HSE06 run on Cd4ZnHgS3Te3 in #8 finished: E_mix (ref. Cd4Hg2S3Te3 and Cd4Zn2S3Te3, both Cm) = -4.550 meV atom⁻¹